PBEsol+D3(BJ) gives AgIn2BiS2 [I-4m2, #119] a N(E) within ~0.2 eV of EF of 0.156 states/eV per atom. PBEsol gives KTlPdCl3Br [Pm, #6] a longitudinal wave velocity of the polycrystalline aggregate of 2.462 km s⁻¹, a S-wave velocity of the polycrystalline material of 1.369 km s⁻¹ and a Debye temperature from elastic constants of 146.0 K. r2SCAN+D4 predicts that ordered In0.5Al0.5P0.25Sb0.25As0.5 [Pm, #6] has an electron effective mass of 0.12 m₀. HSE06 predicts that RbTlCuAuI4 [C2, #5] (-1% strain applied along the [100] axis) (remark: without LO-TO splitting) has a highest-frequency Γ mode without LO–TO splitting of 241 1/cm. HSE06 gives PtPbSe [Pca21, #29] a calculated bandgap of 0.00 eV. PBEsol predicts that KSnH [Ama2, #40] ((001) plane strained biaxially by -3%, remaining dimensions unchanged) has a calculated min. direct gap of 0.260 eV. SevenNet-l3i5 (machine-learned potential) predicts that Sc2Fe3Ir [R-3m] has a shear modulus (VRH average) of 55.38 GPa, an isotropic Young's modulus in the Voigt–Reuss–Hill (VRH) scheme of 146.0 GPa, a c11 of 221.3 GPa, a c12 of 109.4 GPa, a c13 of 85.00 GPa and a c33 of 205.9 GPa. PBEsol predicts that Ba2SrW2O9 [R-3m, #166] ([1-100], [0001] shear strain component = +1.12%) has a mean clamped-ion dielectric constant of 4.937 and a n_avg (long-wavelength limit, mean over directions) of 2.222. HSE06+BSE gives calcium orthogermanate [Fddd, #70] (lattice parameters set to Sr2GeO4 values) a BSE refractive index at 589 nm of 1.846. AM05 gives MgHfAu2 [Fm-3m, #225] (lattice parameters set to MgHfPd2 values) (remark: without LO-TO splitting) a highest-frequency Γ mode without LO–TO splitting of 283 1/cm. HSE06+D3(BJ) gives Zr2GeAsTe2 [P-4m2, #115] a N(E) within ~0.2 eV of EF of 0.244 states/eV per atom. rVV10 predicts that VTiS3Se [P3m1] has a heat of formation of -1.13 eV/atom. r2SCAN predicts that YbNi2Si2 [I4/mmm, #139] (+1.5% isotropic strain within the (100) plane) (remark: without LO-TO splitting) has a highest-frequency Γ mode without LO–TO splitting of 362 1/cm. HSE06 gives Zr3NbCN3 [Amm2] a calculated bandgap of 0.00 eV. PBEsol+SOC gives Mn2FeAl3 [P4/mmm] a N(E) within ~0.2 eV of EF of 0.757 states/eV per atom, a largest atomic spin magnetic moment of 2.031 Bohr magnetons and a maximum absolute local orbital moment of 0.031 Bohr magnetons. HSE06 predicts that Cs2TaOCl5 [I4mm, #107] has a calculated bandgap of 4.15 eV. vdW-DF3-opt2 gives Zn4OTe3 [P-43m, #215] (+3% isotropic strain within the (001) plane) a strain energy per atom of 7.944 meV/atom and an average in-plane stress (σxx + σyy)/2 (tensile > 0) of 1.884 GPa. r2SCAN+D4 gives Al3BN4 [P-43m, #215] (remark: without LO-TO splitting) a highest-frequency Γ mode without LO–TO splitting of 791 1/cm. TASK predicts that CaAl2Te4 [I422, #97] has a hole conductivity effective mass (directional harmonic mean) of 0.540 m₀. r2SCAN predicts that AgTlS2 [P-4m2, #115] has an average volume per atom of 25.7 Å3/atom. HSE06+BSE gives NaLuAs2O7 [C2, #5] (remark: doubtful) a binding energy of the lowest zero-momentum exciton of 0.935 eV, a lowest dipole-allowed exciton energy of 4.792 eV and a BSE refractive index at 589 nm of 1.824. r2SCAN gives LaAsTe [P4/nmm, #129] a N(E) within ~0.2 eV of EF of 0.333 states/eV per atom. HSE06 gives V2CSi [Pmn21] (on the lattice of Mo2CSi) a N(E) within ~0.2 eV of EF of 0.363 states/eV per atom. HSE06 gives BaPbLu4O8 [Amm2] a calculated bandgap of 4.10 eV. PBEsol predicts that ordered Hg0.4Cd0.6S0.8Se0.2 [R3m, #160] ((0001) plane strained biaxially by +3%, remaining dimensions unchanged) has a lowest zone-centre optic mode frequency (negative when imaginary) of 23.15 1/cm. LDA (VWN) gives VTaP2 [Imm2, #44] (lattice parameters set to VMoP2 values) a N(E) within ~0.2 eV of EF of 0.211 states/eV per atom and a Fermi-surface average of vF of 2.765 10⁵ m/s. BEEF-vdW gives RbAg5 [P6/mmm, #191] an average volume per atom of 24.6 Å3/atom. HSE06 predicts that SrMn2F6 [P-31m, #162] (remark: doubtful) has a hole conductivity effective mass (directional harmonic mean) of 5.454 m₀. PET-MAD-S 1.6 (machine-learned potential) gives BaInSiF [P4/nmm] an average volume per atom of 24.0 Å3/atom. r2SCAN gives Ba10LaMg [I4/mmm, #139] a N(E) within ~0.4 eV of EF of 1.513 states/eV per atom, a shear modulus (VRH average) of 4.75 GPa, an isotropic Young's modulus in the Voigt–Reuss–Hill (VRH) scheme of 12.09 GPa, a c11 of 19.82 GPa, a c12 of 2.18 GPa and a c13 of 7.92 GPa. EV93 predicts that Ba3SrTa2O9 [P-3m1, #164] (+2% isotropic strain within the (0001) plane) has a mean clamped-ion dielectric constant of 4.261, a n_avg (long-wavelength limit, mean over directions) of 2.064 and a double refraction (ne − no) of -0.060. RPA@r2SCAN gives Al2B4AsP3Sb2 [Cm, #8] a heat of formation of -0.12 eV/atom.